DFT results

lithium tantalum oxide Li₅TaO₅ (space group C2/m, monoclinic), -0.8% uniaxial strain along [100] by HSE06 hybrid DFT -> calculated bandgap energy 5.23 eV
Ga₃N₂Sb (space group P3m1, trigonal) by DFT (PBEsol) (remark: doubtful) -> DOS within ~0.2 eV of EF 0.207 states/eV per atom
iron cobalt silicide Fe₃Co₃Si₂ (space group R3m, rhombohedral), -1.5% biaxial strain in the (0001) plane by PET-OMat-S (machine-learned potential) -> strain energy Es 6.721 meV/atom, avg. in-plane stress (+ = tension) -6.593 GPa
LaLuO3 (space group P3m1) by optB88-vdW -> calculated bandgap energy 3.80 eV [experimental value: LaLuO3 (perovskite, Pnma): optical gap = 5.6 eV]